{"compound": "ZnTi4N3", "space_group": "P63/mmc, no. 194", "method": "r²SCAN", "mean atoms-in-molecules (AIM) charge on Zn [e]": -0.93, "mean atoms-in-molecules (AIM) charge on Ti [e]": 1.63, "mean atoms-in-molecules (AIM) charge on N [e]": -1.86}
{"compound": "Ni2B (dinickel boride)", "space_group": "C2/m, no. 12", "method": "r²SCAN", "mean atoms-in-molecules (AIM) charge on Ni [e]": 0.09, "mean atoms-in-molecules (AIM) charge on B [e]": -0.18}
{"compound": "alpha-manganese thiogallate", "method": "r²SCAN", "mean atoms-in-molecules (AIM) charge on Mn [e]": 1.31, "mean atoms-in-molecules (AIM) charge on Ga [e]": 1.32, "mean atoms-in-molecules (AIM) charge on S [e]": -0.99}
{"compound": "Sr3Ir2Ga4", "space_group": "C2/m", "method": "r²SCAN", "mean atoms-in-molecules (AIM) charge on Sr [e]": 1.35, "mean atoms-in-molecules (AIM) charge on Ir [e]": -1.44, "mean atoms-in-molecules (AIM) charge on Ga [e]": -0.30}
{"compound": "CaMn5I12", "space_group": "C2/m, no. 12", "method": "r²SCAN+U+rVV10", "mean atoms-in-molecules (AIM) charge on Ca [e]": 1.50, "mean atoms-in-molecules (AIM) charge on Mn [e]": 1.22, "mean atoms-in-molecules (AIM) charge on I [e]": -0.63}
{"compound": "Co3OF5", "space_group": "Pm, no. 6", "method": "r²SCAN+U", "mean atoms-in-molecules (AIM) charge on Co [e]": 1.63, "mean atoms-in-molecules (AIM) charge on O [e]": -1.03, "mean atoms-in-molecules (AIM) charge on F [e]": -0.77}
{"compound": "LaSiBi", "space_group": "Cmcm, no. 63", "method": "r²SCAN+rVV10", "mean atoms-in-molecules (AIM) charge on La [e]": 1.43, "mean atoms-in-molecules (AIM) charge on Si [e]": -0.73, "mean atoms-in-molecules (AIM) charge on Bi [e]": -0.70}
{"compound": "V2Cl3F", "space_group": "C2/m, no. 12", "method": "r²SCAN+U+rVV10", "mean atoms-in-molecules (AIM) charge on V [e]": 1.48, "mean atoms-in-molecules (AIM) charge on Cl [e]": -0.72, "mean atoms-in-molecules (AIM) charge on F [e]": -0.81}
{"compound": "Mg3Ni2In4", "space_group": "C2/m", "method": "r²SCAN", "mean atoms-in-molecules (AIM) charge on Mg [e]": 1.48, "mean atoms-in-molecules (AIM) charge on Ni [e]": -0.90, "mean atoms-in-molecules (AIM) charge on In [e]": -0.66}
{"compound": "HgBi2", "space_group": "I4/mmm", "method": "r²SCAN+rVV10", "mean atoms-in-molecules (AIM) charge on Hg [e]": -0.22, "mean atoms-in-molecules (AIM) charge on Bi [e]": 0.11}
{"compound": "LaRu", "space_group": "P63/mmc", "method": "r²SCAN", "mean atoms-in-molecules (AIM) charge on La [e]": 1.28, "mean atoms-in-molecules (AIM) charge on Ru [e]": -1.28}
{"compound": "Fe3AgN", "space_group": "Pm-3m", "method": "r²SCAN", "mean atoms-in-molecules (AIM) charge on Fe [e]": 0.69, "mean atoms-in-molecules (AIM) charge on Ag [e]": -0.50, "mean atoms-in-molecules (AIM) charge on N [e]": -1.58}
{"compound": "AgAu(CN)4 (silver tetracyanoaurate)", "space_group": "P2/c, no. 13", "method": "r²SCAN", "mean atoms-in-molecules (AIM) charge on Ag [e]": 0.77, "mean atoms-in-molecules (AIM) charge on Au [e]": 0.85, "mean atoms-in-molecules (AIM) charge on C [e]": 0.93, "mean atoms-in-molecules (AIM) charge on N [e]": -1.34}
{"compound": "C12H21BrO3", "space_group": "P-1", "method": "r²SCAN+rVV10", "mean atoms-in-molecules (AIM) charge on C [e]": 0.22, "mean atoms-in-molecules (AIM) charge on H [e]": 0.06, "mean atoms-in-molecules (AIM) charge on O [e]": -1.19, "mean atoms-in-molecules (AIM) charge on Br [e]": -0.23}
{"compound": "La5Y3Se8", "space_group": "R-3m", "method": "r²SCAN+rVV10", "mean atoms-in-molecules (AIM) charge on La [e]": 1.48, "mean atoms-in-molecules (AIM) charge on Y [e]": 1.75, "mean atoms-in-molecules (AIM) charge on Se [e]": -1.58}
{"compound": "Hf3PtAl3Si2", "space_group": "P-62m, no. 189", "method": "r²SCAN", "mean atoms-in-molecules (AIM) charge on Hf [e]": 1.42, "mean atoms-in-molecules (AIM) charge on Pt [e]": -3.89, "mean atoms-in-molecules (AIM) charge on Al [e]": 1.62, "mean atoms-in-molecules (AIM) charge on Si [e]": -2.62}
{"compound": "CsNaAu", "space_group": "I4/mmm, no. 139", "method": "r²SCAN", "mean atoms-in-molecules (AIM) charge on Cs [e]": 0.63, "mean atoms-in-molecules (AIM) charge on Na [e]": 0.70, "mean atoms-in-molecules (AIM) charge on Au [e]": -1.34}
{"compound": "NaLaBe2H8", "space_group": "P-3, no. 147", "method": "r²SCAN", "mean atoms-in-molecules (AIM) charge on Na [e]": 0.87, "mean atoms-in-molecules (AIM) charge on La [e]": 1.98, "mean atoms-in-molecules (AIM) charge on Be [e]": 1.62, "mean atoms-in-molecules (AIM) charge on H [e]": -0.76}
{"compound": "Ca6IrPt", "space_group": "P-31c", "method": "r²SCAN", "mean atoms-in-molecules (AIM) charge on Ca [e]": 1.10, "mean atoms-in-molecules (AIM) charge on Ir [e]": -3.57, "mean atoms-in-molecules (AIM) charge on Pt [e]": -3.03}
{"compound": "Rb2InRhO4", "space_group": "P-3m1, no. 164", "method": "r²SCAN", "mean atoms-in-molecules (AIM) charge on Rb [e]": 0.82, "mean atoms-in-molecules (AIM) charge on In [e]": 1.88, "mean atoms-in-molecules (AIM) charge on Rh [e]": 1.24, "mean atoms-in-molecules (AIM) charge on O [e]": -1.19}
{"compound": "Mg2Hf2Zr", "space_group": "I4/mmm, no. 139", "method": "r²SCAN", "mean atoms-in-molecules (AIM) charge on Mg [e]": 0.88, "mean atoms-in-molecules (AIM) charge on Hf [e]": -1.18, "mean atoms-in-molecules (AIM) charge on Zr [e]": 0.60}
{"compound": "Ca2Pb (dicalcium plumbide)", "space_group": "Pnma, no. 62", "method": "r²SCAN", "mean atoms-in-molecules (AIM) charge on Ca [e]": 1.32, "mean atoms-in-molecules (AIM) charge on Pb [e]": -2.63}
{"compound": "Mg6PtAu2", "space_group": "Immm, no. 71", "method": "r²SCAN", "mean atoms-in-molecules (AIM) charge on Mg [e]": 1.50, "mean atoms-in-molecules (AIM) charge on Pt [e]": -3.37, "mean atoms-in-molecules (AIM) charge on Au [e]": -2.81}
{"compound": "HfTi4Bi", "space_group": "C2/m, no. 12", "method": "r²SCAN", "mean atoms-in-molecules (AIM) charge on Hf [e]": 0.17, "mean atoms-in-molecules (AIM) charge on Ti [e]": 0.30, "mean atoms-in-molecules (AIM) charge on Bi [e]": -1.39}